Calculations on monoclinic AcMoO4Br [C2/m] with r²SCAN yield a minimum molybdenum–oxygen bond distance d_min of 1.75 Å, a minimum actinium–oxygen bond distance d_min of 2.53 Å and a minimum actinium–bromine bond distance d_min of 3.12 Å.